Within PBEsol, NiAs-type IrSb is found to have a computed band gap of 0.00 eV.

Al4GeSiAs4 (P3m1) was studied in HSE06, where its computed band gap equals 0.53 eV.

Within HSE06, Se2S (C2) is found to have a computed band gap of 2.33 eV.

Be2MgS3 (Cc) was studied in r²SCAN+rVV10, where its computed band gap equals 4.43 eV.

Within HSE06, LiCu2TaTe4 (P-42m) is found to have a computed band gap of 1.78 eV.

Within HSE06, Zn6Ge5SiAs12 (I-4) is found to have a computed band gap of 1.19 eV.

Within HSE06, InLaBa3P4 (P-43n) is found to have a computed band gap of 1.40 eV.

Within HSE06, HgCd3As2I3 (Pa-3) is found to have a computed band gap of 1.91 eV.

Hf3Zn3LuF21 (P4212) was studied in PBE0, where its computed band gap equals 9.29 eV.

Within r2SCAN, Tc3MoZr2 (Cmcm) is found to have a computed band gap of 0.00 eV.

Pt2SrAs2 (P21/c) was studied in HSE06, where its computed band gap equals 0.63 eV. Measurements on Pt2SrAs2 (CaBe2Ge2 type, P4/nmm) find a band gap of 0 eV (a metal, no gap).

Within r2SCAN, Y3Ni2Be3Si3 (Imm2) is found to have a computed band gap of 0.00 eV.

TiPd2O6 (P21/m) was studied in r2SCAN, where its computed band gap equals 1.30 eV.

Within r2SCAN, RbHgCd2Te3 (P42/mnm) is found to have a computed band gap of 1.34 eV.

AlNaTe2 (Ibam) was studied in DD-RSH-CAM with spin-orbit coupling, where its computed band gap equals 2.22 eV.

Zn3NiO4 (Cm) was studied in r²SCAN+U, where its computed band gap equals 0.87 eV.

Within HSE06, NdTeF (P4/nmm) (remark: 4f levels left out) is found to have a computed band gap of 1.02 eV.

Within r²SCAN+rVV10, B3ON2F (Cm) is found to have a computed band gap of 5.45 eV.

YTiTaO6 (yttrium titanium tantalum oxide) (P-3) was studied in r²SCANh, where its computed band gap equals 4.84 eV.

Within G0W0 with spin-orbit coupling, ordered inverse spinel magnesium orthostannate (P4122) is found to have a computed band gap of 5.79 eV.

Zr2Ca2N3 (R-3m) was studied in optB86b-vdW, where its computed band gap equals 0.00 eV.

NaSH (P4/nmm) was studied in HSE06, where its computed band gap equals 3.73 eV.

Within G0W0 with spin-orbit coupling, HgGe3Si4As2 (P-3m1) is found to have a computed band gap of 0.76 eV.

(PH4)Cl·3HF (R3) was studied in HSE06, where its computed band gap equals 6.87 eV.

TaRbTeO6 (Imma) was studied in HSE06, where its computed band gap equals 4.11 eV.

Within HSE06, AlBe4Ir (F-43m) is found to have a computed band gap of 1.17 eV.

Within r2SCAN, Ni5Mn2Ti3Sb5 (Imm2) is found to have a computed band gap of 0.00 eV.

Within HSE06, SnGa3KP4 (P3m1) is found to have a computed band gap of 1.42 eV.

Within HSE06+D3, BeI2 (beryllium diiodide) (Ibam) is found to have a computed band gap of 4.65 eV.

Lu2CrO6 (P42/nnm) was studied in HSE06, where its computed band gap equals 3.50 eV.

NaLa3Al6Th4Si6O10 (R3m) was studied in HSE06, where its computed band gap equals 0.00 eV.

Li6BP3O8 (Imm2) (start: r²SCAN) was studied in GW (G0W0 from r²SCAN), where its computed band gap equals 1.65 eV.